compound  case  theory  remark  result
Lu-substituted polar orthorhombic ZrO2 with Lu on 12.5% of cation sites and 3.12% of the O sites vacant to compensate it  unstressed, one Zr28Lu4O62 SQS, +P to −P along the lowest unconstrained path located, 32 f.u. switched  HSE06 on r2SCAN+rVV10 geometries  not checked against measurements  energy barrier for polarization reversal 6.0 meV per formula unit
wurtzite AlN with Dy on 4.17% of the cation sites  stress-free, one quasi-random Al46Dy2N48 cell, lowest unconstrained path found for polarization reversal in 48 formula units  r2SCAN+rVV10  not checked against measurements  energy barrier for polarization reversal 83.8 meV per formula unit
wurtzite GaN with 6.25% B on the cation sublattice  unstressed, one Ga45B3N48 SQS, +P to −P along the lowest unconstrained path located, 48 f.u. switched  HSE06 on r2SCAN+rVV10 geometries  not checked against measurements  energy barrier for polarization reversal 109.7 meV per formula unit
wurtzite GaN co-doped with Zn (25% of cation sites) and Zr (25% of cation sites)  cell relaxed to zero stress, single Ga24Zn12Zr12N48 SQS, all units switched together via the layered hexagonal phase  r2SCAN+rVV10  not checked against measurements  energy barrier for polarization reversal 192.1 meV per formula unit; ΔE between final and initial polarization states, E_final − E_initial, with dopants kept on their original sites -2.3 meV per formula unit; ferroelectric polarization P_s along c, half of the total reversal 2P_s 111.9 μC cm⁻²
polar o-phase (Pca21) HfO2 containing uncompensated O vacancies at a site concentration of 3.12%  stress-free Hf32O62 supercell, uniform polarization switching with interchange of the polar and nonpolar layers  r2SCAN+rVV10  not checked against measurements; another path to the same state is lower  energy barrier for polarization reversal 113.8 meV per formula unit
wurtzite GaN with 16.7% Sc on the cation sublattice  0% biaxially strained (0001) film, disorder represented by a single Ga40Sc8N48 SQS, concerted polarization flip through the flat-layered hexagonal structure  r2SCAN+rVV10  not checked against measurements  energy barrier for polarization reversal 449.0 meV per formula unit; ΔE between final and initial polarization states, E_final − E_initial, with dopants kept on their original sites 0.3 meV per formula unit
Ca-substituted polar orthorhombic HfO2 with Ca on 3.12% of cation sites and 1.56% of the O sites vacant to compensate it  biaxially strained (-1%) (111) film, single Hf31CaO63 SQS, coherent polarization reversal by exchange of the polar and nonpolar spacer layers  LDA  not checked against measurements  energy barrier for polarization reversal 70.3 meV per formula unit; ΔE between final and initial polarization states, E_final − E_initial, with dopants kept on their original sites 25.4 meV per formula unit; ferroelectric polarization P_s along c, half of the total reversal 2P_s 54.4 μC cm⁻²
wurtzite GaN with 4.17% In on the cation sublattice  unstressed, one Ga46In2N48 SQS, +P to −P along the lowest unconstrained path located, 48 f.u. switched  HSE06 on r2SCAN+rVV10 geometries  not checked against measurements  energy barrier for polarization reversal 108.5 meV per formula unit
polar orthorhombic (Pca21) Hf0.5Zr0.5O2 with Ti on 6.25% of the cation sites  (001) film at -3% biaxial strain, one quasi-random Hf15Zr15Ti2O64 cell, lowest unconstrained path found for polarization reversal in 32 formula units  LDA  not checked against measurements; the path passes a structure below both polar states  energy barrier for polarization reversal 27.7 meV per formula unit
wurtzite Al0.67Sc0.33N with Ga on 16.7% of the cation sites  (0001) film at +3% biaxial strain, one quasi-random Al24Sc16Ga8N48 cell, uniform polarization reversal through the layered hexagonal structure  r2SCAN  not checked against measurements  energy barrier for polarization reversal 116.7 meV per formula unit; ΔE between final and initial polarization states, E_final − E_initial, with dopants kept on their original sites 2.8 meV per formula unit
wurtzite ZnO with 8.33% Cd on the cation sublattice  cell relaxed to zero stress, single Zn44Cd4O48 SQS, all units switched together via the layered hexagonal phase  LDA  not checked against measurements  energy barrier for polarization reversal 119.8 meV per formula unit; ΔE between final and initial polarization states, E_final − E_initial, with dopants kept on their original sites 0.0 meV per formula unit; ferroelectric polarization P_s along c, half of the total reversal 2P_s 86.2 μC cm⁻²
polar orthorhombic (Pca21) HfO2 with Er on 12.5% of the cation sites and compensating vacancies on 3.12% of the O sites  stress-free, one quasi-random Hf28Er4O62 cell, uniform polarization reversal through the tetragonal structure  LDA  not checked against measurements  energy barrier for polarization reversal 32.2 meV per formula unit; ΔE between final and initial polarization states, E_final − E_initial, with dopants kept on their original sites 30.5 meV per formula unit; ferroelectric polarization P_s along c, half of the total reversal 2P_s 39.3 μC cm⁻²
wurtzite Ga0.75Sc0.25N with 16.7% In on the cation sublattice  unstressed, one Ga28Sc12In8N48 SQS, +P to −P along the lowest unconstrained path located, 48 f.u. switched  PBEsol  not checked against measurements  energy barrier for polarization reversal 85.4 meV per formula unit
wurtzite GaN with 16.7% Gd on the cation sublattice  (0001) film, ε_xx = ε_yy = +1%, single SQS cell (Ga40Gd8N48), lowest unconstrained switching pathway found, 48 f.u. switched  LDA  not checked against measurements  energy barrier for polarization reversal 86.9 meV per formula unit
Ca- and W-codoped o-Hf0.5Zr0.5O2 (Pca2₁), Ca at 6.25% and W at 6.25% of the cation sublattice  zero stress, one Hf14Zr14Ca2W2O64 SQS supercell, coherent switching path through the t-phase  PBEsol  not checked against measurements  energy barrier for polarization reversal 35.3 meV per formula unit; ΔE between final and initial polarization states, E_final − E_initial, with dopants kept on their original sites -8.6 meV per formula unit; ferroelectric polarization P_s along c, half of the total reversal 2P_s 53.2 μC cm⁻²
wurtzite AlN with Mg on 12.5% of the cation sites and Sn on 12.5% of the cation sites  stress-free, one quasi-random Al36Mg6Sn6N48 cell, uniform polarization reversal through the layered hexagonal structure  r2SCAN  not checked against measurements  energy barrier for polarization reversal 224.6 meV per formula unit; ΔE between final and initial polarization states, E_final − E_initial, with dopants kept on their original sites -6.1 meV per formula unit; ferroelectric polarization P_s along c, half of the total reversal 2P_s 127.4 μC cm⁻²
ZrO2 (Pca2₁) doped with Ti at 6.25% of the cation sublattice  (111) film, ε_xx = ε_yy = +2%, single SQS cell (Zr30Ti2O64), lowest unconstrained switching pathway found, 32 f.u. switched  HSE06 on r2SCAN+rVV10 geometries  not checked against measurements  energy barrier for polarization reversal 11.2 meV per formula unit
Mg-substituted polar orthorhombic ZrO2 with Mg on 3.12% of cation sites and 1.56% of the O sites vacant to compensate it  (111) film, ε_xx = ε_yy = 0%, single SQS cell (Zr31MgO63), lowest unconstrained switching pathway found, 32 f.u. switched  r2SCAN  not checked against measurements; its saddle is one of uniform reversal  energy barrier for polarization reversal 29.3 meV per formula unit
polar Pca2₁ orthorhombic ZrO2  biaxial strain -1% in the (111) film plane, domain-wall-free switching through Pbcm with oxygen anions penetrating the cation planes  r2SCAN+rVV10  not checked against measurements  energy barrier for polarization reversal 123.8 meV per formula unit; ferroelectric polarization P_s along c, half of the total reversal 2P_s 65.2 μC cm⁻²; out-of-plane P_s 38.5 μC cm⁻²
ZrO2 (Pca2₁) doped with Ge at 6.25% of the cation sublattice  (111) layer under equibiaxial strain of +1%, one Zr30Ge2O64 special quasi-random cell, domain-wall-free switching through Pbcm with oxygen displaced across the cation layers  r2SCAN  not checked against measurements  energy barrier for polarization reversal 182.7 meV per formula unit; ΔE between final and initial polarization states, E_final − E_initial, with dopants kept on their original sites 4.7 meV per formula unit; ferroelectric polarization P_s along c, half of the total reversal 2P_s 81.3 μC cm⁻²
polar orthorhombic (Pca21) HfO2 with Te on 3.12% of the cation sites  stress-free, one quasi-random Hf31TeO64 cell, uniform polarization reversal with oxygen crossing the cation planes, through Pbcm  LDA  not checked against measurements  energy barrier for polarization reversal 170.7 meV per formula unit; ΔE between final and initial polarization states, E_final − E_initial, with dopants kept on their original sites 0.0 meV per formula unit; ferroelectric polarization P_s along c, half of the total reversal 2P_s 69.0 μC cm⁻²
polar Pca2₁ phase of HfO2 doped with N on 6.25% of anion sites and compensated by vacancies on 3.12% of O sites  Pbcm-mediated uniform switching, O displaced through the metal planes, Hf32O58N4 supercell, no external stress  PBEsol  not checked against measurements  energy barrier for polarization reversal 191.0 meV per formula unit; ΔE between final and initial polarization states, E_final − E_initial, with dopants kept on their original sites 16.5 meV per formula unit; ferroelectric polarization P_s along c, half of the total reversal 2P_s 76.2 μC cm⁻²
Cr-substituted polar orthorhombic ZrO2 with Cr on 12.5% of cation sites and 3.12% of the O sites vacant to compensate it  zero external stress, one special quasi-random Zr28Cr4O62 cell, domain-wall-free switching with interchange of the spacer and polar layers  r2SCAN+rVV10  not checked against measurements  energy barrier for polarization reversal 70.9 meV per formula unit; ΔE between final and initial polarization states, E_final − E_initial, with dopants kept on their original sites 39.1 meV per formula unit; ferroelectric polarization P_s along c, half of the total reversal 2P_s 42.5 μC cm⁻²
wurtzite AlN co-doped with Ca (16.7% of cation sites) and Zr (16.7% of cation sites)  unstressed, one Al32Ca8Zr8N48 SQS, +P to −P along the lowest unconstrained path located, 48 f.u. switched  LDA  not checked against measurements  energy barrier for polarization reversal 38.1 meV per formula unit